We ran PET-OMat-S (machine-learned potential) on Ni$_2$PdCo$_2$Fe$_5$ (P4/mmm) and found that its formation energy is 0.0 eV per atom. We ran SCAN on ZrHfN$_2$ (C2) (remark: doubtful: it includes the strain energy of another functional's geometry) and found that its formation energy is -2.0 eV per atom. We ran PET-OMat-S (machine-learned potential) on TaVN2 (P-6m2) and found that its formation energy is -1.2 eV per atom. We ran PET-OMat-S (machine-learned potential) on Pb$_2$GeSi$_5$ (Cm) and found that its formation energy is 0.3 eV per atom. When Ti$_3$ZrSi$_3$Ge (Pm) is calculated with DFT-LDA (remark: doubtful: it includes the strain energy of another functional's geometry), the formation energy is -0.8 eV per atom. When CuCoMn2Sb2 (R3m, No. 160) is calculated with PET-OMat-S (machine-learned potential), the formation energy is 0.0 eV per atom. When AlAgSeS (I2$_1$2$_1$2$_1$) is calculated with MACE-MPA-0 (machine-learned potential), the formation energy is -0.7 eV per atom. We ran DFT-LDA on Ga$_3$AlPBi$_3$ (Cm) (remark: doubtful: it includes the strain energy of another functional's geometry) and found that its formation energy is 0.0 eV per atom. When TaSiC$_2$ (P3m1) is calculated with GGA-PBEsol, the formation energy is 0.1 eV per atom. When an atomically thin sheet of GeSc$_2$SeTe$_3$ is calculated with PET-MAD-S 1.6 (machine-learned potential), the formation energy is -1.1 eV per atom. When SbGa$_4$As$_5$ (I$\bar{4}$) is calculated with GGA-PBEsol, the formation energy is -0.1 eV per atom. We ran r²SCAN on BiTaK$_2$O$_6$ (P4/mmm) and found that its formation energy is -2.1 eV per atom. When Ga$_{12}$P$_6$As$_3$BiSb$_2$ (P1) is calculated with GGA-PBE (remark: doubtful: it includes the strain energy of another functional's geometry), the formation energy is -0.3 eV per atom. We ran GGA-PBEsol on GaB$_2$N$_2$As (P3m1) and found that its formation energy is -0.1 eV per atom. We ran DFT-LDA on Nb$_2$CaSrO$_6$ (P4/mmm) (remark: doubtful: it includes the strain energy of another functional's geometry) and found that its formation energy is -3.3 eV per atom. We ran GGA-PBEsol on Ta$_3$Si$_4$As$_2$ (C222) and found that its formation energy is -0.4 eV per atom.